RbPaF6 (Cmme, no. 67) | r2SCAN+D3(BJ) | longest F–X distance (X = first-shell neighbor) 2.631 Å
Na2CuF4 (P21/c, no. 14), biaxial ε_∥ = +2.4%, (010) plane | DFT-r2SCAN | longest F–X distance (X = first-shell neighbor) 1.950 Å
C8H6F3NO (P-1, no. 2), external pressure of 4.5 GPa | r2SCAN+D3(BJ) (remark: doubtful: two programs disagree under rVV10) | longest F–X distance (X = first-shell neighbor) 1.355 Å
CCl2F3I (Cmce, no. 64) | r2SCAN+D3(BJ) | longest F–X distance (X = first-shell neighbor) 1.317 Å
Sn4Se3SC4N4F4 (Pm, no. 6), biaxial ε_∥ = -1.5%, (001) plane | r2SCAN+rVV10 | longest F–X distance (X = first-shell neighbor) 2.533 Å | out-of-plane strain normal to (001) 2.491 %
C28H12F4N4O2S2 (P-1, no. 2), external pressure of 4 GPa | HSE06+D3 | longest F–X distance (X = first-shell neighbor) 1.328 Å | volumetric change -16.67 %
AgBi2F8 (C2/m, no. 12), external pressure of 10 GPa | DFT-r2SCAN | longest F–X distance (X = first-shell neighbor) 2.747 Å | volumetric change -10.79 %
V2OF5 (C2, no. 5), biaxial ε_∥ = -3.6%, (001) plane | DFT-r2SCAN | longest F–X distance (X = first-shell neighbor) 1.963 Å | out-of-plane strain normal to (001) 1.858 %